Computed values

Compound  Theory  Remark  ΔG of adsorption at 200 °C and a pressure of 10 Pa, harmonic adsorbate model [eV]  ΔG of adsorption at 300 °C and a pressure of 10 Pa, harmonic adsorbate model [eV]  ΔG of adsorption at 400 °C and a pressure of 10 Pa, harmonic adsorbate model [eV]
IrCl₃ adsorbed on the Ir (111) facet  RPBE//rev-vdW-DF2  the same calculation in rev-vdW-DF2 missed its lab check on binding energies  -1.57  -1.28  -0.99
SiFI3 adsorbed on Ni-terminated δ-Ni2Si(100) (axes b < a < c)  optB88-vdW//rev-vdW-DF2  the same calculation in rev-vdW-DF2 missed its lab check on binding energies  -0.46  -0.18  0.08
SiCl₂ adsorbed on Si-terminated PtSi(011) (axes b < a < c)  rev-vdW-DF2  this method missed its lab check on binding energies  -0.79  -0.53  -0.28
Si-terminated C49-TiSi₂(021) slab (cell edges a < c < b) with adsorbed SiH₃N(CH₃)₂  optB88-vdW//rev-vdW-DF2  the same calculation in rev-vdW-DF2 missed its lab check on binding energies; the surface itself rearranges  0.29  0.60  0.90
BBr₃ adsorbed on the W (110) facet  optB88-vdW//rev-vdW-DF2  the same calculation in rev-vdW-DF2 missed its lab check on binding energies; some starts fell apart, so it may be short-lived  0.45  0.70  0.95
Al(CH3CH(CH3)O)(N(CH3)2)2 adsorbed on Al-terminated γ-TiAl(110)  r²SCAN+rVV10//rev-vdW-DF2  the same calculation in rev-vdW-DF2 missed its lab check on binding energies; the slab's lower magnetic state isn't used  -1.60  -1.25  -0.89
CH₃CHNCH₃ on (010)-oriented ScSi with a mixed Sc/Si terminating layer (crystal axes chosen so that c < a < b)  r²SCAN+rVV10//rev-vdW-DF2  the same calculation in rev-vdW-DF2 missed its lab check on binding energies; the program warned about an electronic state  -0.39  -0.13  0.14
Al(CH₂CHCH₂)(N(CH₃)₂)2 on the Al/Rh-terminated RhAl(110) surface  r²SCAN+rVV10//rev-vdW-DF2  the same calculation in rev-vdW-DF2 missed its lab check on binding energies  -1.75  -1.39  -1.04
CH3CN adsorbed on Cu(111)  r²SCAN+rVV10//rev-vdW-DF2  the same calculation in rev-vdW-DF2 missed its lab check on binding energies  0.43  0.64  0.85
SiCl₂I₂ adsorbed on the Si-terminated (112) surface of tetragonal WSi₂  r²SCAN+rVV10//rev-vdW-DF2  the same calculation in rev-vdW-DF2 missed its lab check on binding energies; an adsorbate has partly split  -0.37  -0.12  0.12
surface-bound Al(CH₃)I₂ on aluminum-terminated Al₃Ta(110)  RPBE//rev-vdW-DF2  the same calculation in rev-vdW-DF2 missed its lab check on binding energies  0.20  0.48  0.75
SiI₂(CH₃)₂ adsorbed on the Mo (110) facet  optB88-vdW//rev-vdW-DF2  the same calculation in rev-vdW-DF2 missed its lab check on binding energies; some starts fell apart, so it may be short-lived  -0.24  0.01  0.26